B2 CoGa, (100) facet, terminated by half a layer of Ga, with Co beneath by DFT (r2SCAN) → surface energy per unit area 2.27 J/m²
SrRhTeO$_{6}$ [P$\bar{3}$1c], (10$\bar{1}$2) facet, terminated by 4 O, with RhTe beneath by DFT (r2SCAN) → surface energy per unit area 0.87 J/m²
ferric selenite [P6$_{3}$/m], (11$\bar{2}$2) facet, terminated by O (out of SeO), with 2 O (out of 3 O), SeO, 2 Fe (out of Fe$_{2}$SeO), SeO (out of Fe$_{2}$SeO), O (out of 3 O), Se (out of SeO) and O beneath by r²SCAN+U → surface energy per unit area 0.33 J/m²
NiPdAs [P-62m], (10-10) surface, ending in Pd over As by DFT (r2SCAN) → surface energy per unit area 1.05 J/m²